r²SCAN+U+rVV10 run on TiNbI₆ (space group C2/m) finished: net spin moment = 0.25 Bohr magnetons per atom
r2SCAN meta-GGA run on CePd₂Ga (space group Pnma) finished: net spin moment = 0.00 Bohr magnetons per atom
r²SCAN+rVV10 run on Y₂S (space group P4/nmm) finished: net spin moment = 0.00 Bohr magnetons per atom
r2SCAN meta-GGA run on A15 Ta₃Au finished: net spin moment = 0.11 Bohr magnetons per atom
r²SCAN+rVV10 run on BaSrMnS₃ (space group Pnma) finished: net spin moment = 0.00 Bohr magnetons per atom
r2SCAN meta-GGA run on La5Y (space group P4/mmm) finished: net spin moment = 0.00 Bohr magnetons per atom
r2SCAN meta-GGA run on NbNiRuZn (space group F4̄3m) finished: net spin moment = 0.18 Bohr magnetons per atom
r²SCAN+U run on Sr₃Ni₂O₆ (space group I4/mmm) finished: net spin moment = 0.00 Bohr magnetons per atom
r2SCAN meta-GGA run on Ni₄Pt₅Zn (space group P4/mmm) finished: net spin moment = 0.52 Bohr magnetons per atom
r2SCAN meta-GGA run on Fe₁₂NiGe₃ (space group Pm3̄m) finished: net spin moment = 1.96 Bohr magnetons per atom
r2SCAN meta-GGA run on PuNH (space group F4̄3m) finished: net spin moment = 1.33 Bohr magnetons per atom
r²SCAN+rVV10 run on C₁₂H₁₄N₂NiO₈ (space group P1̄) finished: net spin moment = 0.05 Bohr magnetons per atom